Calculated properties

We ran PBEsol on HSE06 geometries on a defect pair of a Mg-for-Hf substitution and a Zr-for-Hf substitution (Mg_Hf–Zr_Hf) in monoclinic hafnium oxide (charge -1, spin 1/2, about C1 symmetry, nucleus: O with 3 Hf at 2.04 to 2.18 Å, 2.71 Å from the atom with the most spin) (remark: this charge is never the stable one; the sign means little, as η is near 1) and found that its C_Q(¹⁷O) is 1.16 MHz.
We ran r2SCAN on HSE06 geometries on C on Al's site next to Ca on Al's site in α-Al2O3 (space group R-3c) (charge +1, spin 1/2, about C1 symmetry, nucleus: O with 4 Al at 1.87 to 2.04 Å, 2.74 Å from the atom with the most spin) (remark: a lower, rearranged state exists) and found that its C_Q(¹⁷O) is 1.41 MHz and its Voronoi atomic spin population ρ is 0.038 electrons.
We ran r2SCAN on HSE06 geometries on a defect pair of an Al-for-Hf substitution and a F-for-O substitution (Al_Hf–F_O) in ordered Hf0.5Zr0.5O2 (space group Pc) (polar orthorhombic phase, Hf and Zr in alternate (001) planes, charge +1, spin 1/2, on the O site with 2 Hf and 1 Zr at a mean 2.11 Å, about C1 symmetry, nucleus: O with 1 Al at 1.96 Å, 1 Zr at 2.43 Å and 1 Hf at 2.46 Å, with the most spin) (remark: a lower, rearranged state exists) and found that its C_Q(¹⁷O) is -13.1 MHz and its Voronoi atomic spin population ρ is 0.822 electrons.
We ran r2SCAN on HSE06 geometries on Al on Ge's site next to N on O's site in alpha-quartz GeO2 (space group P3121) (charge 0, spin 1, about C1 symmetry, nucleus: O with 2 Ge at 1.75 Å, 3.18 Å from the atom with the most spin) and found that its C_Q(¹⁷O) is -7.09 MHz and its Voronoi atomic spin population ρ is 0.011 electrons.
When a defect pair of a N-for-O substitution and F at an interstitial site (N_O–F_i) in monoclinic zirconia (charge -1, spin 1/2, on the O site with 3 Zr at a mean 2.09 Å, about C1 symmetry, nucleus: O with 3 Zr at 2.05 to 2.11 Å, 2.45 Å from the atom with the most spin) is calculated with PBEsol on HSE06 geometries (remark: this charge is never the stable one; the sign means little, as η is near 1), the C_Q(¹⁷O) is 0.68 MHz.
We ran r2SCAN on HSE06 geometries on a defect pair of a Cu-for-Zn substitution and a S-for-O substitution (Cu_Zn–S_O) in wurtzite zinc oxide (charge 0, spin 1/2, about Cs symmetry, nucleus: O with 4 Zn at 1.97 to 1.98 Å, 5.4 Å from the atom with the most spin) (remark: the sign means little, as η is near 1) and found that its C_Q(¹⁷O) is -0.43 MHz.
When a Sc-for-Hf substitution (Sc_Hf) in hafnon (hafnium silicate) (charge 0, spin 1/2, about C1 symmetry, nucleus: O with 1 Si at 1.67 Å, 1 Hf at 2.16 Å and 1 Sc at 2.71 Å, with the most spin) is calculated with r2SCAN on HSE06 geometries (remark: a lower, rearranged state exists), the C_Q(¹⁷O) is -8.67 MHz and the Voronoi atomic spin population ρ is 0.537 electrons.
We ran PBEsol on HSE06 geometries on an Ir-for-Ti substitution (Ir_Ti) in rutile titanium dioxide (charge +2, spin 3/2, about D2h symmetry, nucleus: O with 3 Ti at 1.93 to 2.00 Å, 4.56 Å from the atom with the most spin, mean of 8 alike) (remark: the sign means little, as η is near 1) and found that its C_Q(¹⁷O) is -1.04 MHz.
When a Zn-for-La substitution (Zn_La) in A-lanthanum oxide (charge 0, spin 1/2, about Cs symmetry, nucleus: O with 5 La at 2.70 to 2.80 Å and 3 O at 2.97 to 3.11 Å, with the most spin) is calculated with r2SCAN on HSE06 geometries (remark: a lower, rearranged state exists), the C_Q(¹⁷O) is -14.1 MHz and the Voronoi atomic spin population ρ is 0.792 electrons.
We ran r2SCAN on HSE06 geometries on Li on Mg's site next to N on O's site in MgO (space group Fm-3m) (charge -1, spin 1/2, about C4v symmetry, nucleus: O with 1 Li at 2.04 Å and 5 Mg at 2.04 to 2.08 Å, 4.27 Å from the atom with the most spin) and found that its C_Q(¹⁷O) is 0.60 MHz and its Voronoi atomic spin population ρ is 0.001 electrons.
When a defect pair of an Al-for-Y substitution and an O vacancy (Al_Y–V_O) in cubic yttrium oxide (space group Ia-3) (charge -1, spin 1/2, on the Y site with 6 O at a mean 2.28 Å, about C1 symmetry, nucleus: O with 1 Al at 1.80 Å and 3 Y at 2.30 to 2.39 Å, 4.39 Å from the atom with the most spin) is calculated with PBEsol on HSE06 geometries (remark: the sign means little, as η is near 1), the C_Q(¹⁷O) is -0.78 MHz.
When a defect pair of an Al-for-Si substitution and a Sn-for-Si substitution (Al_Si–Sn_Si) in α-quartz silica (space group P3221) (charge +1, spin 1, about C1 symmetry, nucleus: O with 2 Si at 1.59 to 1.64 Å, 4.72 Å from the atom with the most spin) is calculated with r2SCAN on HSE06 geometries (remark: HSE06, which gave the structure, may spread the hole too far), the C_Q(¹⁷O) is -4.28 MHz and the Voronoi atomic spin population ρ is 0.095 electrons.